First-principles data

Q: What does HSE06-D3(BJ)//r2SCAN+rVV10 give for the reaction Si-H* + MoCl5 → Si-Cl* + MoHCl4 (ligand's swap with surface hydrogen) on H-terminated Si(100)-(2×1) with one H per dimer atom (1.18 nm² surface cell) (remark: not checked against measurements)?
A: The activation barrier from the adsorbed state is 0.70 eV, the E$_{TS}$ − E(separated reactants) is -0.30 eV, the reverse reaction barrier relative to the adsorbed product state is 0.65 eV and the overall energy barrier including desorption (largest rise from any state to a later one) is 0.70 eV.

Q: What does HSE06-D3(BJ)//r2SCAN+rVV10 give for the etch step (*O)2SiF(OH) + HF(g) + H2O(g) → (*O)SiF2(OH) + *OH + H2O(g) (HF breaking the Si-O back bond, with H2O as the proton's relay) on a-SiO$_2$ with 4.1 OH/nm² (initial Si site coordination: 1 F at 1.59 Å + 3 O at 1.59/1.61/1.63 Å, A$_{cell}$ = 1.45 nm²) (remark: r2SCAN+rVV10 missed its lab check on barriers; one patch of a glass that a learned potential made; one site of one small amorphous model; the reference surface relaxed to a lower form; the surface is metastable, as it has a lower form)?
A: The E$_a$ (relative to an intermediate) is 0.41 eV, the E$_{TS}$ − E$_{separated}$ reactants is -0.73 eV and the reverse barrier height referenced to an intermediate is 0.39 eV.

Q: What does HSE06-D3(BJ)//r2SCAN+rVV10 with a ωB97M-V cluster correction give for the etch step (*Ge)SiCl3 → *GeCl + SiCl2(g) (SiCl2 leaving; once the site has reacted with 2 Cl2) on Si$_{0.5}$Ge$_{0.5}$(100)-(2×1):Cl (one Cl per dimer atom) (at the Si that starts bonded to Cl at 2.07, Cl at 2.07, Cl at 2.08, Cl at 2.69 and Ge at 2.55 Å, whose 2.07 Å bond breaks, whose 2.55 Å bond breaks, 1.22 nm² cell) (remark: r2SCAN+rVV10 missed its lab check on barriers; includes the strain of a crowded layer; one random arrangement of the alloy)?
A: The E$_{act}$ is 1.20 eV.

Task: estimate the rev-vdW-DF2//r2SCAN+rVV10 result for the reaction C3H9OSi* + H* → C3H10OSi at a full inhibitor layer of (diethylamino)trimethylsilane (bound by SiMe3(NEt2) + H* → SiC3H9* + C4H11N; 2.5 per nm²) on a-HfO$_2$ (6.7 OH/nm²) (1.19 nm² supercell) (remark: r2SCAN+rVV10 missed its lab check on layers' densities and losses; one patch of a glass that a learned potential made).
Answer: energy barrier to reaction 1.17 eV, ΔE$_{rxn}$ to the adsorbed products 1.03 eV, reaction energy ΔE, products fully separated 1.83 eV and reaction energy for desorption of the gaseous product 0.80 eV

Task: estimate the HSE06-D3(BJ)//r2SCAN+rVV10 result for the etch step (*N)2SiF2 + H2O(g) → (*N)SiF2(OH) + *NH (H2O breaking the Si-N back bond; once the site has reacted with 1 HF) on amorphous Si3N4 with 4.3 F and 4.3 NH per nm² (Si site with initial d(Si–F) = 1.58, 1.58 Å and d(Si–N) = 1.73, 1.74 Å, 1.16 nm² supercell) (remark: r2SCAN+rVV10 missed its lab check on barriers; its edge-sharing tetrahedra may be unusually reactive; one patch of a glass that a learned potential made; one site of one small amorphous model; the surface is metastable, as it has a lower form).
Answer: intrinsic activation energy (relative to the adsorbed reactant) 1.51 eV, E$_{TS}$ − E$_{separated}$ reactants 1.03 eV and reverse activation barrier, E$_a$,rev 1.66 eV

Task: estimate the ωB97M-V//r2SCAN+rVV10 result for the reaction O-H* + TiCl4 → O-TiCl3* + HCl (first ligand exchange) on hydroxylated (0001) surface of α-Al$_2$O$_3$ with a bridging OH density of 15.3 nm⁻² (1.37 nm² surface cell) (remark: r2SCAN+rVV10 missed its lab check on barriers).
Answer: energy barrier measured from an intermediate 0.70 eV, E$_{TS}$ − E(separated reactants) -0.76 eV, E$_b$,rev from an intermediate state 0.76 eV and overall energy barrier including desorption (largest rise from any state to a later one) 1.08 eV